Calculated properties

HISS predicts that Ca₆S₅Se in C2/m, no. 12 (-3% uniaxial strain along [100], other dimensions held) has a computed minimum direct band gap of 4.332 eV.